At the PBEsol level, cupric oxide (P4_2/mmc, tetragonal) ((100) in-plane biaxial strain of +3%) shows a lowest optical-branch frequency at the BZ center (negative for an imaginary mode) of 170.3 1/cm. According to PET-OMAD-S (machine-learned potential), Nb2H (C222, orthorhombic) has an average volume per atom of 12.7 Å^3/atom.